Simulation summary

Ag1 Cu1 Na4 Sb2 (No. 12), temperature: 300, doping: 18 / scattering in proportion to the density of states in r2SCAN with spin-orbit coupling / Seebeck coefficient with 10¹⁸ electrons per cm³ at 300 K, with scattering in proportion to the density of states -319 μV/K / Seebeck coefficient with 10¹⁸ holes per cm³ at 300 K, with scattering in proportion to the density of states 354 μV/K
chalcopyrite ZnSnP2, temperature: 300, doping: 18 / scattering in proportion to the density of states in r2SCAN with spin-orbit coupling / Seebeck coefficient with 10¹⁸ electrons per cm³ at 300 K, with scattering in proportion to the density of states -159 μV/K / Seebeck coefficient with 10¹⁸ holes per cm³ at 300 K, with scattering in proportion to the density of states 421 μV/K